DFT-r2SCAN predicts that Co migration along the hcp Ru (11$\bar{2}$3)[1$\bar{1}$00] symmetric tilt GB (remark: this method missed its lab check) has a segregation energy from its most stable site in bulk Ru (negative if bound) of -0.38 eV.